DFT results

Compound & Symmetry & Method & Remark & Formation energy from the elements [eV atom⁻¹] \\
\hline
In$_4$ZnS$_3$ & P2/c & vdW-DF-cx & doubtful: it includes the strain energy of another functional's geometry & -0.4 \\